With r²SCAN, we obtain for an O atom (neighbours Zn at 1.98 Å (which has 4 O), In at 2.11 Å (6 O), In at 2.13 Å (6 O), Zn at 2.19 Å (5 O)) in InGaZnO4 (amorphous, low density, 5.53 g/cm³) (non-defective cell, melt-quench realization 1) (remark: not checked against measurements; a learned potential made the glass) an O 1s BE shift (initial state only) vs. mean O BE of the defect-free film of -0.47 eV.